Computed values

Formula, System, Method, Remark, r_min(Ta–Si) measured from the solute [Å], r_min(Ta–Ti) measured from the solute [Å], Bader charge of solute Ta [e], Site volume of the Ta solute from Voronoi tessellation [Å3]
tantalum substituted on a Ti site at the CSL interface between C54-type TiSi2(001) and Si-terminated 3C-SiC(111), "most stable site, one solute atom per 0.59 nm², matched at 3:7 surface cells, rotated by 10.7°, SiC strained by 1.6% and 1%, with a the shortest axis and c the longest", r2SCAN, "an idealized interface, with no sites tried inside the SiC", 2.62, 3.15, 0.97, 14.8